DFT results

trigonal zirconium tin oxide (ZrSn2O6) (space group #162) by r2SCAN => mean atomic volume 12 Å^3/atom
tetragonal CuBO2 (space group #122) by r2SCAN+U => heat of formation -1.8 eV/atom
RhIrSb (space group Pnma) by r2SCAN => theoretical density 14.09 g/cm^3, energy relative to competing phases 236 meV per atom, E_coh 5.15 eV/atom, total DOS at the Fermi energy 0.57 per eV per atom
hexagonal titanium sesquisulfide (Ti2S3) (space group #194) by r2SCAN => mean atomic volume 18 Å^3/atom
hexagonal barium titanium oxide (space group #194) by the study of doping limits (r2SCAN, against HSE06's band edges) => depth of the n-type pinning level below the bottom of the conduction band -0.85 eV, p-type pinning level E_pin − E_VBM 1.35 eV
rhombohedral stannous phosphite (SnHPO3) (space group #146) by HSE06 => computed band gap 5.1 eV
monoclinic tantalum oxide (Ta3O) (space group #12) by r2SCAN => incompressibility 247 GPa
tetragonal radium magnesium chloride (RaMgCl4) (space group #88) by r2SCAN+rVV10 => mean atomic volume 30 Å^3/atom
trigonal Zr2(CN2)N2 (space group #164) by r2SCAN => mean atomic volume 13 Å^3/atom
tetragonal Cu2ZnAl3PS5 (space group #81) by HSE06 => computed band gap 2.7 eV
α-ThSi2-type lanthanum digermanide by r2SCAN => magnetic moment 0.0 Bohr magnetons per atom
tetragonal copper beryllium aluminum selenide (CuBe2AlSe4) (space group #82) by HSE06 => magnetic moment 0.0 Bohr magnetons per atom
Na2(NH3)H2 (space group Cm), (310) surface by r2SCAN+rVV10 => surface energy γ 0.3 J/m²
(HCl)(PF5)7 (space group Amm2) by r2SCAN+rVV10 => incompressibility 12 GPa
trigonal PbGe5O12 (space group #162) by r2SCAN+rVV10 => theoretical density 7.13 g/cm^3, E_coh 4.90 eV/atom
trigonal hafnium titanium tungsten carbide (HfTiW2C4) (space group #164), Cu in dilute solid solution by r2SCAN => E_sol(Cu) 2.83 eV, heat of solution of copper at its solubility limit 2.83 eV, change in supercell volume due to one Cu atom -3.9 Å^3, solution enthalpy difference (at saturation minus from the element) 0.00 eV
CsIr8Zn2Al4As2 (space group P4/mmm) by r2SCAN => heat of formation -0.6 eV/atom
trigonal tantalum vanadium oxide (Ta2V4O9) (space group #165), (0001) face by r2SCAN => ionization potential 3.3 eV
trigonal calcium lanthanum palladium fluoride (Ca10LaPd10F63) (space group #143) by PBEsol => theoretical density 3.70 g/cm^3, energy relative to competing phases 17 meV per atom
cubic tin germanide (Sn13Ge4) (space group #227) by r2SCAN => theoretical density 4.86 g/cm^3, energy relative to competing phases 56 meV per atom, E_coh 3.35 eV/atom
PdPtS4 (space group P21/c), interstitial H by r2SCAN+rVV10, against HSE06's band edges => EC − ED 0.61 eV, acceptor ionization energy ΔEA from the valence band edge 0.58 eV, ionisation energy of the defect's deepest level with respect to the closer band edge 0.58 eV, formation energy of interstitial H⁺ with the Fermi level at the valence band maximum 0.79 eV
rhombohedral CaCdIn(OH)S3 (space group #166) by HSE06+D3 => magnetic moment 0.0 Bohr magnetons per atom
TiCu3 (space group P63/mmc), (0001) surface by the study of adsorption in HSE06 (starting from r2SCAN's structures) => OH adsorption energy (HSE06) -0.22 eV
monoclinic sodium lithium calcium iodide (NaLiCaI4) (space group #10) by r2SCAN => heat of formation -1.6 eV/atom